Simulation summary

compound & system & theory & remark & result \\
\hline
bare Ag(111) & ordered monolayer of the alkyne C14H26 (R-C≡CH → RCC* + ½ H2, R = dodecyl), 3.97 molecules per nm², 2 per cell & rev-vdW-DF2 & - & number of gauche bonds in the tails 0 per cell; mean number of bonds to the surface 3 per molecule; mean bond length from the molecule's C to the surface's Ag 2.31 Å \\
bare Co(0001) & ordered monolayer of the phosphonic acid C10H6F17O3P (R-PO(OH)2 → RPO3* + H2, R = 1H,1H,2H,2H-perfluorodecyl), 2.72 molecules per nm², 1 per cell & rev-vdW-DF2 & - & number of gauche bonds in the tails 0 per cell; mean number of bonds to the surface 3 per molecule; mean bond length from the molecule's O to the surface's Co 1.93 Å \\
bare hexagonal La2O3(0001) & ordered monolayer of the alcohol C4H10O (R-OH → RO* + H*, R = butyl, H* on a surface anion), 3.74 molecules per nm², 2 per cell & rev-vdW-DF2 & includes a rearrangement of the surface & number of gauche bonds in the tails 0 per cell; mean number of bonds to the surface 3 per molecule; mean bond length from the molecule's O to the surface's La 2.67 Å \\
unmodified MgO (100) surface & ordered monolayer of the amine C8H19N (R-NH2 → RNH2*, R = octyl), 4.55 molecules per nm², 2 per cell & rev-vdW-DF2 & - & number of gauche bonds in the tails 0 per cell; mean number of bonds to the surface 1 per molecule; mean bond length from the molecule's N to the surface's Mg 2.32 Å \\
unmodified RuO$_2$ (110) surface & ordered monolayer of the carboxylic acid C9H18O2 (R-COOH → RCOO* + H*, R = octyl, H* on a surface anion), 3.4 molecules per nm², 2 per cell & rev-vdW-DF2 & r2SCAN+rVV10's magnetism here may be an artefact; without spin, though the layer may be magnetic & number of gauche bonds in the tails 0 per cell; mean number of bonds to the surface 1.5 per molecule; mean bond length from the molecule's O to the surface's Ru 2.08 Å \\
(111) face of bare platinum & ordered monolayer of the phosphonic acid C18H39O3P (R-PO(OH)2 → RPO3H* + ½ H2, R = octadecyl), 4.28 molecules per nm², 2 per cell & rev-vdW-DF2 & - & number of gauche bonds in the tails 0 per cell; mean number of bonds to the surface 2 per molecule; mean bond length from the molecule's O to the surface's Pt 2.17 Å \\
unmodified RuAl (110) surface & ordered monolayer of the phosphonic acid C4H11O3P (R-PO(OH)2 → RPO3H* + ½ H2, R = butyl), 3.19 molecules per nm², 2 per cell & rev-vdW-DF2 & r2SCAN+rVV10's magnetism here may be an artefact & number of gauche bonds in the tails 0 per cell; mean number of bonds to the surface 2 per molecule; mean bond length from the molecule's O to the surface's Al 1.89 Å; mean bond length from the molecule's O to the surface's Ru 2.23 Å \\
unmodified NiAl (110) surface & ordered monolayer of the alkyne C10H18 (R-C≡CH → RCC* + ½ H2, R = octyl), 3.46 molecules per nm², 2 per cell & rev-vdW-DF2 & - & number of gauche bonds in the tails 0 per cell; mean number of bonds to the surface 5 per molecule; mean bond length from the molecule's C to the surface's Ni 2.02 Å; mean bond length from the molecule's C to the surface's Al 2.17 Å \\
(110) face of bare copper & ordered monolayer of the phosphonic acid C18H39O3P (R-PO(OH)2 → RPO3H* + ½ H2, R = octadecyl), 3.72 molecules per nm², 1 per cell & rev-vdW-DF2 & - & number of gauche bonds in the tails 0 per cell; mean number of bonds to the surface 3 per molecule; mean bond length from the molecule's O to the surface's Cu 2.06 Å \\
H-terminated Ge(111) (one H per surface Ge atom) & ordered monolayer of the alkene C6H12 (Ge-H* + R-CH=CH2 → Ge-CH2CH2R*, R = butyl), 4.81 molecules per nm², 2 per cell & rev-vdW-DF2 & - & number of gauche bonds in the tails 0 per cell; mean number of bonds to the surface 1 per molecule; mean bond length from the molecule's C to the surface's Ge 2.01 Å \\